DFT results

formula	functional	remark	bond dissociation energy at 0 K [eV]
gas-phase dissociation MoCpCl(CO) → MoCl(CO) + Cp	B2GP-PLYP-D3(BJ)//ωB97X-D3(BJ)	not checked against measurements	4.11
gas-phase dissociation GaMe3(PH3) → GaMe3 + PH3	CCSD(T)//ωB97X-D3(BJ)	not checked against measurements	0.29